DFT results

RPBE at r2SCAN's lattice run on hexagonal lanthanum(III) oxide (P-3m1, trigonal), pair made of the O vacancy and Al at the La position (V_O–Al_La), q = +1 e, O site (CN = 6), C1 symmetry, approximately Cs finished: mean distance from Al to 4 O neighbours (for the defect's Al) = 1.817 Å